When a neutral vacant Ge site (site 1 of 3) in Sn$_{2}$Ge$_{3}$Se$_{3}$Te$_{2}$ [Cm, no. 8] (30-atom simulation cell) is calculated with PBEsol, the mean outward relaxation of the nearest neighbours around the defect is 0.023 Å and the greatest distance moved by any host atom is 0.245 Å. We ran PBEsol on a neutral vacant N site (next to 4 In and 2 Sc) in Sc$_{3}$In$_{2}$N$_{5}$ [C2/m, no. 12] (30-site supercell, all Δμ = 0 relative to the elemental phases) (remark: doubtful: it includes the strain energy of another functional's geometry) and found that its energy of formation is 2.36 eV. When Ag$_{2}$InGaTe$_{4}$ [I-4, no. 82] is calculated with LDA, the θ$_{D}$ from the mean sound velocity is 180.5 K. We ran r2SCAN on a neutral vacant N site in a sheet of boron nitride (32-atom simulation cell) and found that its calculated widest band gap in the vicinity of the Fermi level is 2.924 eV and its calculated occupied-unoccupied gap is 0.914 eV. When Zn$_{2}$Cd$_{2}$Se$_{2}$STe [Pmm2, no. 25] is calculated with WC (remark: doubtful: it includes the strain energy of another functional's geometry), the enthalpy of formation is -0.52 eV atom⁻¹. When N incorporated on the O sublattice (next to 3 Ta) in Na$_{2}$ZnTaO$_{4}$ [P-6m2, no. 187] (x_N = 6.25%) is calculated with r2SCAN, the unit-cell parameter a is 3.524 Å, the unit cell dimension c is 10.03 Å, the average distance from the dopant site to its 3 nearest neighbors is 1.989 Å and the relative change in volume per atom is -1.690 %. When the (10-11) surface of lonsdaleite (carbon) (H-terminated 12.5 Å slab) is calculated with HSE06@PBE, the calculated minimum direct band gap is 2.896 eV. As measured, bulk C (diamond, Fd-3m) has a smallest direct gap of 7.02 eV (single crystal, 295 K, type IIb, optical). When the (110) surface of Ni$_{2}$Cu$_{3}$ [I4/mmm, no. 139] (3.5 Å thick) is calculated with PBE (remark: doubtful: it includes the strain energy of another functional's geometry), the surface energy per unit area is 2.11 J/m². When the (001) surface of rock-salt magnesium sulphide [Fm-3m, no. 225] (10.4 Å thick) is calculated with LDA (remark: doubtful: it includes the strain energy of another functional's geometry), the surface energy per unit area is 0.60 J/m². When InGa$_{2}$Al$_{3}$N$_{6}$ [Cm, no. 8] is calculated with SCAN (remark: doubtful), the hole eff. mass (directional harmonic avg.) is 0.679 m0. When a sheet of PbSiN2 [P3m1] (2 layers) is calculated with PET-OMat-S+D3(BJ) (machine-learned potential), the cleavage energy is 0.48 J/m². When a neutral N vacancy in ZrTaCN [R3m] (28-atom cell, from the pure elements) is calculated with PET-MAD-S 1.6 (machine-learned potential), the energy of formation is 2.41 eV.